Calculations on the F-Sc pair (F_O–Sc_Hf) in monoclinic HfO₂ (P2₁/c) (charge -1, spin 1/2, on the O site with 3 Hf at a mean 2.08 Å, about C1 symmetry, nucleus: Hf with 7 O at 2.04 to 2.26 Å, 5.67 Å from the atom with the most spin) with DD-PBE0 on HSE06 geometries yield a spin density integrated over the atom's Voronoi cell of 0.011 electrons. With DD-PBE0 on HSE06 geometries, we obtain for a S-on-O substitution (S_O) in monoclinic ZrO₂ (charge -1, spin 1/2, on the O site with 3 Zr at a mean 2.09 Å, about C1 symmetry, nucleus: Zr with 7 O at 2.03 to 2.32 Å, 4.0 Å from the atom with the most spin) a spin density integrated over the atom's Voronoi cell of 0.027 electrons. With r2SCAN on HSE06 geometries, we obtain for a Mn-on-Si substitution (Mn_Si) in zinc-blende SiC (3C polytype, charge -1, spin 2, about Cs symmetry, nucleus: Si with 4 C at 1.83 to 1.89 Å, 3.11 Å from the atom with the most spin) a spin density integrated over the atom's Voronoi cell of 0.028 electrons. Calculations on Co in an interstitial position (Coᵢ) in diamond-cubic Ge (at the measured lattice, charge +1, spin 1, about Td symmetry, nucleus: Ge with 4 Ge at 2.45 Å, 4.69 Å from the atom with the most spin, mean of 12 alike) with DD-PBE0 on HSE06 geometries yield a spin density integrated over the atom's Voronoi cell of 0.009 electrons. With PBEsol on HSE06 geometries, we obtain for Hf on Y's site next to interstitial O in cubic Y2O3 (Ia-3) (charge 0, spin 1/2, on the Y site with 6 O at a mean 2.28 Å, about C1 symmetry, nucleus: Y with 7 O at 2.24 to 2.49 Å, 2.29 Å from the atom with the most spin) (remark: this charge is never the stable one) a spin density integrated over the atom's Voronoi cell of -0.003 electrons. Calculations on the Ga-W pair (Ga_Hf–W_Hf) in HfZrO₄ (Pc) (polar orthorhombic phase, Hf and Zr in alternate (001) planes, charge -1, spin 1, about C1 symmetry, nucleus: Hf with 7 O at 2.04 to 2.26 Å, 3.53 Å from the atom with the most spin) with DD-PBE0 on HSE06 geometries yield a spin density integrated over the atom's Voronoi cell of 0.003 electrons. With PBEsol on HSE06 geometries, we obtain for the In-Sb pair (In_Sn–Sb_Sn) in rutile SnO₂ (P4₂/mnm) (charge +1, spin 1/2, about Cs symmetry, nucleus: Sn with 6 O at 2.05 to 2.08 Å, 4.77 Å from the atom with the most spin, mean of 2 alike) a spin density integrated over the atom's Voronoi cell of -0.001 electrons. Calculations on the vacancy-Li pair (V_Si–Liᵢ) in diamond cubic Si (charge +1, spin 1, about C3v symmetry, nucleus: Si with 4 Si at 2.36 to 2.37 Å, 3.69 Å from the atom with the most spin, mean of 3 alike) with DD-PBE0 on HSE06 geometries yield a spin density integrated over the atom's Voronoi cell of 0.035 electrons. Calculations on Ga on P's site in zinc-blende GaP (F-43m) (charge +1, spin 3/2, about Td symmetry, nucleus: P with 4 Ga at 2.36 Å, 6.68 Å from the atom with the most spin, mean of 12 alike) with DD-PBE0 on HSE06 geometries (remark: the ground state is unsure) yield a spin density integrated over the atom's Voronoi cell of 0.002 electrons. Calculations on the Y-Y pair (Y_La–Y_La) in A-La₂O₃ (charge +1, spin 1/2, about Cs symmetry, nucleus: Y with 7 O at 2.22 to 2.89 Å, part of the defect, 2.56 Å from the atom with the most spin, mean of 2 alike) with PBEsol on HSE06 geometries yield a spin density integrated over the atom's Voronoi cell of -0.008 electrons.